Simulation summary

rhombohedral Cu2SbI2 (R3m), temperature: 300; Boltzmann equation in PET-MAD, on a structure that the potential relaxed and DFT didn't; mean width of the phonons, as a share of their frequency, at 300 K by the Boltzmann equation in a learned potential 50.09 %
tetragonal K5Li2Te2 (P4/nmm), compare: mixture; DFT (PBEsol); volume in PBEsol 42.82 Å³ per atom; formation energy in PBEsol -0.702 eV per atom